amorphous indium-zinc oxide (1:1 In:Zn), In atom (bonded to 6 O; 3.07 Å from the defect) at interstitial H (charge +1; as a hydroxyl; nearest metals Zn at 2.4 Å, Zn at 2.6 Å, In at 2.6 Å, In at 2.8 Å and In at 3.0 Å) / r2SCAN (remark: such values missed their lab check, which had only other elements; a learned potential made the glass) / indium-115 quadrupolar coupling C_Q -221 MHz / asymmetry parameter η of the electric field gradient tensor 0.66
a-InGaZnO (In:Ga:Zn = 5:1:3), In atom (bonded to 6 O; 2.60 Å from the defect) at interstitial H (charge +1; as a hydroxyl; nearest metals Zn at 2.3 Å, Zn at 2.6 Å, In at 2.6 Å, In at 2.6 Å and Ga at 2.8 Å) / r2SCAN (remark: such values missed their lab check, which had only other elements; a learned potential made the glass) / indium-115 quadrupolar coupling C_Q 129 MHz / asymmetry parameter η of the electric field gradient tensor 0.88
a-InGaZnO (In:Ga:Zn = 4:2:3), In atom (bonded to 6 O; 3.57 Å from the defect) at an O vacancy holding one H (charge +1; as H on metal; the missing O was bonded to 3 In and 1 Zn; nearest metals In at 2.1 Å, In at 2.3 Å, Zn at 2.4 Å, In at 2.7 Å and Zn at 3.1 Å) / r2SCAN (remark: such values missed their lab check, which had only other elements; a learned potential made the glass) / indium-115 quadrupolar coupling C_Q 226 MHz / asymmetry parameter η of the electric field gradient tensor 0.62
amorphous In-Ga oxide (In:Ga = 3:1), In atom (bonded to 6 O at 2.13 to 2.38 Å), defect-free, quenched sample 1 / LAK on r2SCAN geometries (remark: such values missed their lab check, which had only other elements; a learned potential made the glass) / indium-115 quadrupolar coupling C_Q -226 MHz
low-density a-InGaZnO4 (ρ = 4.75 g/cm³), In atom (bonded to 5 O; to 6 O without the defect; 3.15 Å from the defect) at interstitial H (charge -1; as H on metal; nearest metals Zn at 1.7 Å, In at 1.8 Å, Zn at 2.9 Å, In at 3.2 Å and Ga at 3.3 Å) / HSE06 on r2SCAN geometries (remark: such values missed their lab check, which had only other elements; a learned potential made the glass; usually not the lowest form at this charge) / indium-115 quadrupolar coupling C_Q -280 MHz
a-InGaZnO (In:Ga:Zn = 10:1:1), In atom (bonded to 6 O at 2.10 to 2.41 Å), quenched structure 3, no defects / r2SCAN with semicore states (remark: such values missed their lab check, which had only other elements; a learned potential made the glass) / indium-115 quadrupolar coupling C_Q 254 MHz
a-InGaZnO (In:Ga:Zn = 3:1:1), In atom (bonded to 5 O and 1 H; to 6 O without the defect; 2.01 Å from the defect) at an O vacancy holding one H (charge -1; as H on metal; the missing O was bonded to 2 In and 1 Zn; nearest metals In at 1.6 Å, In at 2.1 Å, In at 2.2 Å, Zn at 2.6 Å and Zn at 3.1 Å) / HSE06 on r2SCAN geometries (remark: such values missed their lab check, which had only other elements; a learned potential made the glass; it may ionize in a larger cell; metals trap two of the electrons, and in HSE06 such forms are almost never as stable as charge +1) / indium-115 quadrupolar coupling C_Q -181 MHz
amorphous In-Ga-Zn oxide (In:Ga:Zn = 1:1:4), In atom (bonded to 6 O; 4.00 Å from the defect) at an O vacancy (charge +2; the missing O was bonded to 1 In and 3 Zn; nearest metals Zn at 1.9 Å, Zn at 2.1 Å, In at 2.2 Å, Zn at 2.5 Å and Zn at 3.6 Å) / r2SCAN (remark: such values missed their lab check, which had only other elements; a learned potential made the glass) / indium-115 quadrupolar coupling C_Q -129 MHz / asymmetry parameter η of the electric field gradient tensor 0.76